First-principles data

Compound & Space group & Case & Theory & Remark & Formation energy [eV/atom] & measured \\
\hline
Tl2CO & P3m1 & - & MACE-MPA-0 (machine-learned potential) & - & 0.4 & - \\
Zr2SnPtSe8 & - & sheet & LDA & - & -0.7 & - \\
InGaTe2 & - & sheet & PBEsol & - & -0.3 & - \\
In$_{4}$Ga$_{2}$Al$_{2}$Sb$_{3}$As$_{5}$ & No. 38 & - & PBE+D3(BJ) & - & -0.2 & - \\
SnSi$_{3}$ & No. 42 & - & PBE & doubtful: it includes the strain energy of another functional's geometry & 0.2 & - \\
W$_{2}$CrReO$_{12}$ & No. 139 & - & PBE & - & -1.8 & - \\
PtNiSi$_{2}$ & No. 31 & - & r2SCAN & doubtful: it includes the strain energy of another functional's geometry & -0.6 & - \\
BN & F-43m & - & PET-OMAD-S (machine-learned potential) & - & -1.4 & formation enthalpy -266.1 kJ/mol (cubic (c-BN), 298 K) \\
RbBiO$_{2}$ & No. 15 & - & PBEsol & doubtful: it includes the strain energy of another functional's geometry & -1.3 & - \\
Li4Sc2BiSbS8 & P-1 & - & LAK & doubtful: it includes the strain energy of another functional's geometry & -1.4 & - \\
InGa2AlO6 & R3 & - & r2SCAN & doubtful: it includes the strain energy of another functional's geometry & -2.3 & - \\
In$_{5}$GaTe$_{3}$Se$_{3}$ & No. 8 & - & r2SCAN+D3(BJ) & - & -0.5 & - \\
Ba$_{4}$Ru$_{2}$TaNbO$_{12}$ & No. 139 & - & MACE-MPA-0 (machine-learned potential) & - & -2.5 & - \\
Ti$_{3}$Co$_{2}$Si$_{3}$ & No. 63 & - & PBE & - & -0.8 & - \\
rhombohedral BiI$_{3}$ & - & nanosheet, 1L & LDA & - & -0.8 & - \\
InAlPAs & No. 160 & - & PBEsol & - & -0.3 & - \\
ZrTi$_{4}$N$_{5}$ & No. 71 & - & optB88-vdW & doubtful: it includes the strain energy of another functional's geometry & -2.1 & - \\
fluorite-type Al$_{2}$Cu & - & - & PBEsol+D3 & doubtful: it includes the strain energy of another functional's geometry & -0.2 & Al2Cu (I4/mcm): formation enthalpy -9.75 kcal/mol (298 K) \\
MgHfO$_{3}$ & No. 161 & - & PBEsol & - & -3.2 & - \\
Sb2Ge3O9 & P63/m & - & r2SCAN+rVV10 & doubtful: it includes the strain energy of another functional's geometry & -1.7 & - \\
In6Se3Te2S & Cm & - & PET-OMat-S (machine-learned potential) & doubtful: it includes the strain energy of another functional's geometry & -0.5 & - \\
γ-GaSe & - & nanosheet, 1L & r2SCAN & doubtful: it includes the strain energy of another functional's geometry & -0.7 & - \\
Na$_{4}$MgZnSi$_{2}$O$_{8}$ & No. 1 & - & PBE & - & -2.3 & - \\
Ti$_{2}$Cl$_{3}$I$_{2}$Br & No. 6 & - & r2SCAN & doubtful: it includes the strain energy of another functional's geometry & -1.6 & - \\